Within optB88-vdW//r2SCAN+rVV10, tricarbonyl(trimethylenemethane)ruthenium adsorbed on a full inhibitor layer of bis(dimethylamino)dimethylsilane (bound by SiMe2(NMe2)2 + H* → SiC4H12N* + C2H7N; 1.7 per nm²) on amorphous HfO2 with 6.7 OH per 100 Å² of surface (1.19 nm² supercell) (remark: not checked against measurements; one patch of a glass that a learned potential made) is found to have a molecular adsorption energy, E(surface + molecule) − E(surface) − E(molecule) of -0.70 eV.
O⁺ fragment ion production via e⁻ + OsOCl3 → OsCl3 + O⁺ + 2e⁻ in the gas phase was studied in ωB97M-V//ωB97X-D3(BJ) (remark: not checked against measurements), where its thermodynamic threshold (T = 0 K) equals 18.71 eV.
absorbed moisture (a single H2O, molecular or as two -OH groups) in amorphous indium-gallium-zinc oxide with a metal atom ratio of 1:4:1 (at a site beside a void where it rests at charge 0 as a whole molecule, with O bonded to In at 2.31 Å, Fermi level at the conduction band minimum, against water vapour) was studied in DFT-HSE06 (remark: a learned potential made the glass; not checked against measurements, and a related check on crystals missed; without dispersion; one site in one model), where its defect formation energy, q = 0 equals -0.01 eV.
Within RPBE//rev-vdW-DF2, PdP3 in Im-3 (remark: not checked against measurements; counts from a falsely ferromagnetic state of an element) is found to have a ΔfH at T = 298 K, harmonic, referenced to Pd(s) + black P of -0.282 eV/atom.
Within LAK with a full core hole on r2SCAN geometries, an O atom (neighbours Ga at 1.86 Å (which has 5 O), In at 2.05 Å (5 O), In at 2.24 Å (6 O)) in a-In-Ga-O (cation ratio In:Ga = 1:1) (melt-quench model no. 3, without defects, 1 eV smearing, energy calibration from the experimental ZnO peak position) (remark: such values missed their lab check; a learned potential made the glass) is found to have an onset energy of the oxygen K-edge NEXAFS spectrum at the 0.25 Mb level of 531.24 eV, a spectral centroid Ec of the oxygen K-edge absorption in the range 528 to 548 eV of 538.83 eV, an oxygen K-edge absorption peak energy (1st of 4 peaks) of 532.4 eV, a position of the 2nd of 4 oxygen K-edge absorption peaks of 534.1 eV, an O K-edge absorption peak energy (3rd of 4 peaks) of 539.9 eV and a position of the 4th of 4 absorption peaks at the O K edge of 546.4 eV.
O diffusing along the (10-12)[1-210] STGB of hcp Ru was studied in DFT-r2SCAN (remark: this method missed its lab check), where its interstitial O migration energy along [1-210] equals 0.85 eV and its interstitial O migration energy along [10-1-1] equals 2.39 eV.
the 8-cation-layer free-standing (100) slab of NaCl-type GaN (Fm-3m) (bare surfaces) was studied in one-shot HSE06 on r2SCAN+rVV10 orbitals and geometries (remark: not checked against measurements; the k-mesh can miss a band edge), where its mean ionization potential (IP) of the top and bottom surfaces equals 5.28 eV, its mean electron affinity of the two faces equals 4.00 eV and its calculated energy band gap (counting any surface states) equals 1.29 eV.
Nb7Ru6B8 in P6/m (r2SCAN structure) was studied in r2SCAN with spin–orbit coupling + Boltzmann transport with a constant mean free path (remark: not checked against measurements), where its [ρ(B) − ρ(0)]/ρ(0) (orbital, B ⊥ J, mean of three axes, Bλ = 100 T nm) equals 3.2 %, its [ρ(B) − ρ(0)]/ρ(0) (orbital, B ⊥ J, mean of three axes, Bλ = 1000 T nm) equals 92 %, its longitudinal Lorentz-force magnetoresistance Δρ/ρ0 (three-axis mean, B × mean free path = 100 T nm) equals 1.4 % and its longitudinal Lorentz-force magnetoresistance Δρ/ρ0 (three-axis mean, B × mean free path = 1000 T nm) equals 27 %.
gaseous Cu(acac)(OH2) (name: (acetylacetonato)(aqua)copper) was studied in PBE0-D3(BJ)//ωB97X-D3(BJ) (remark: not checked against measurements; the double hybrid and the other functionals disagree), where its IP_vert equals 7.14 eV.
a two-atom system of uncharged Ni and Os in free space (lowest electronic state found, classical scattering, repulsive part of the potential, vs. center-of-mass energy) was studied in scalar-relativistic r2SCAN (remark: not checked against measurements), where its momentum transfer cross-section σmt at a collision energy of 100 eV equals 4.05 Å², its momentum transfer cross-section σmt at a collision energy of 300 eV equals 2.69 Å², its momentum transfer cross-section σmt at a collision energy of 1000 eV equals 1.58 Å² and its momentum transfer cross-section σmt at a collision energy of 3000 eV equals 0.894 Å².
Within HSE06-D3(BJ)//r2SCAN+rVV10, the reaction Sn* + 2 Ga(CH3)3(g) → [2 Ga in Sn's place, with 2 CH3 adsorbed]* + Sn(CH3)4(g) at a top Sn atom (originally bonded to 5 O) on bare rutile SnO2(110) (1.29 nm² cell) (remark: not checked against measurements; a state may be metastable; sensitive to the slab's thickness) is found to have a reaction energy for the conversion step of -4.16 eV.
Within PBEsol ΔSCF on HSE06 geometries, an O atom (bonded to 2 Hf at 2.05 to 2.13 Å and 1 Zr at 2.13 Å; 2.7 Å from the defect's centre; 5.6 Å into the orthorhombic Hf0.5Zr0.5O2 from the interface) at an O vacancy (charge 0; 3.0 Å into the orthorhombic Hf0.5Zr0.5O2 from the interface) in a stack of orthorhombic Hf0.5Zr0.5O2(100)/amorphous SiO2 stack (remark: atoms' shifts narrowly missed their lab check; one small model of the interface; the alloy is an ordered stand-in) is found to have a defect-induced shift in the O 1s binding energy of the same atom of 0.04 eV, an O 1s ΔBE, initial-state part (with defect minus without, same atom) of 0.19 eV and a final-state (screening) contribution to the O 1s binding energy shift relative to the same atom in the defect-free structure of -0.15 eV.
Within r2SCAN + Kubo-Greenwood on PBEsol geometries, a random distribution of interstitial carbon in AlNi in Pm-3m (6.1 for every 100 lattice sites, starting position chosen with an ML potential, no atomic motion, mean over directions) (remark: not checked against measurements; the interstitials may not be on their most stable site; another site could change it twofold or more; many interstitials left their starting site) is found to have a residual resistivity ρ0 of 89.9 μΩ cm and a residual resistivity per unit defect concentration of 15 μΩ cm per % of sites.
Within ωB97M-V/SMD//B3LYP-D4 with 12 explicit outer waters, the aqueous equilibrium [Pb(C3H4N2)(H2O)5]²⁺ ⇌ [Pb(C3H4N2)(OH)(H2O)2]⁺ + 2 H2O + H⁺ (ligand, in any protonation state: pyrazole) (remark: this method missed its lab check; the method's mean absolute error on like measurements is 1.6 log units) is found to have a pK_a at 25 °C of 8.0 and a standard Gibbs free energy change for the reaction at 25 °C of 45.6 kJ/mol.
a single Mo adatom on Ta(110) with 0.25 ML W substituted into the top layer was studied in transition-state theory on RPBE with r2SCAN+rVV10's prefactor (remark: not checked against measurements; the added element's arrangement is assumed), where its jump rate per path along the easiest diffusion direction at 25 °C equals 6.1e-08 s⁻¹, its jump rate per path along the easiest diffusion direction at 100 °C equals 0.00057 s⁻¹, its jump rate per path along the easiest diffusion direction at 250 °C equals 19 s⁻¹ and its jump rate per path along the easiest diffusion direction at 400 °C equals 6000 s⁻¹.
a pair of neutral Ca atoms in vacuum (ΔE = E_pair − ΣE_atom, lowest electronic state identified) was studied in scalar-relativistic r2SCAN (remark: not checked against measurements), where its potential energy of interaction with the atoms 0.5 Å apart equals 882.8 eV, its potential energy of interaction with the atoms 0.6 Å apart equals 534.8 eV, its potential energy of interaction with the atoms 0.7 Å apart equals 335.6 eV, its potential energy of interaction with the atoms 0.8 Å apart equals 207.7 eV, its potential energy of interaction with the atoms 0.9 Å apart equals 132.2 eV and its potential energy of interaction with the atoms 1 Å apart equals 90.63 eV.